Computed values

| formula | symmetry | theory | remark | result |
|---|---|---|---|---|
| Cu2AgIr3 | P3m1 | MACE-MPA-0 (machine-learned potential) | without LO-TO splitting | highest zone-center phonon frequency 225 cm-1 |
| Cu3Hg4Pt | Pmmm | PBEsol | - | bulk modulus 132 GPa |